Computed values

- HfZn2O4 (space group Fd-3m, No. 227): DFT-PBEsol atomic volume 12 A^3/atom
- zinc-blende CdSe (space group F-43m, No. 216), +2% [110] uniaxial strain: MACE-MPA-0+D3(BJ) (machine-learned potential) strain-induced change in total energy 1.063 meV atom⁻¹, σ (uniaxial, tension positive) 0.583 GPa